Calculated properties

ZrFe4Al8 (C2/m), neutral iron-on-aluminum antisite (Fe_Al) (14-fold site), 26-atom simulation cell | GGA-PBEsol (remark: doubtful: it relaxed to a cell whose proportions differ from the given one's by over 8%) | D(E) averaged from about 0.4 eV below to about 0.4 eV above EF 0.606 states/eV per atom | spin polarisation in the vicinity of the Fermi level -21.74 % | total spin magnetic moment of the cell 12.52 μ_B | highest spin magnetic moment among all atomic sites 2.408 μ_B
B11 TiAu (P4/nmm), sodium on the titanium site (Na_Ti), x_Na = 25% | GGA-PBEsol | D(E) averaged from about 0.4 eV below to about 0.4 eV above EF 1.064 states/eV per atom
SrPdRuGe2 (I-4m2), neutral vacant germanium site (Va_Ge), 25-atom simulation cell | r²SCAN | D(E) averaged from about 0.4 eV below to about 0.4 eV above EF 0.441 states/eV per atom
MgSn2 (P-62m), gold on the magnesium site (Au_Mg), sublattice concentration 1/12 | AM05 | D(E) averaged from about 0.4 eV below to about 0.4 eV above EF 0.464 states/eV per atom